1. clean Pt(111), C atom (in C12H9Co2O6; bonded to O and Co, and to Pt of the surface; one of 4 alike) of reacted dicobalt hexacarbonyl tert-butylacetylene (split into C12H9Co2O6 (on Pt) and H (on Pt)), coverage 0.94 per nm²: PBEsol ΔSCF on r2SCAN+rVV10 geometries (remark: not checked against measurements; other products may be lower) core-level C 1s binding-energy shift (relative to C bonded to O and Co in gaseous CCTBA, a mean over 6 such atoms, after adding the adsorbate-free surface's work function) -1.63 eV
2. amorphous SiO2 with 4.1 OH per nm², C atom (in a molecule with no bond to the surface; bonded to 2 H and 2 C; one of 2 alike) of intact adsorbed BuPO3H2, coverage 0.69 per nm²: HSE06 ΔSCF on r2SCAN+rVV10 geometries (remark: not checked against measurements; one small patch, and a learned potential made the glass; the surface is metastable, as it has a lower form) core-level C 1s binding-energy shift (relative to C bonded to 2 H and 2 C in gaseous BuPO3H2, a mean over 2 such atoms) -0.77 eV
3. hydroxylated monoclinic HfO2(-111), with 2.3 terminal OH and 2.3 bridging OH per nm², C atom (in C8H20N2OTa; bonded to 3 H and C; C-C 1.52 Å; one of 2 alike) of the adsorbed product of the step O-Ta(NtBu)(NEt2)2* + H2O → O-Ta(NtBu)(NEt2)(OH)* + HNEt2 (earlier: Ta(NtBu)(NEt2)3 binds at O-H and loses NEt2 as HNEt2), coverage 0.76 per nm²: HSE06 ΔSCF on r2SCAN+rVV10 geometries (remark: not checked against measurements; the product may have lower forms) core-level C 1s binding-energy shift (relative to C bonded to 3 H and C in gaseous Ta(NtBu)(NEt2)3, C-C 1.53 Å) 0.55 eV
4. adsorbate-free β-Ga$_2$O$_3$(010), C atom (bonded to 3 H and C) of intact adsorbed EtSH, coverage 0.73 per nm²: PBEsol ΔSCF on r2SCAN+rVV10 geometries (remark: not checked against measurements; the surface is metastable, as it has a lower form; at best metastable, as a reacted form is lower) C 1s binding energy shift relative to C bonded to 3 H and C in gas-phase ethanethiol -0.05 eV